At the PBEsol level, monoclinic Au1 In1 S3 [No. 9] shows an average bond length from In to its 5 closest atoms of 2.568 Å.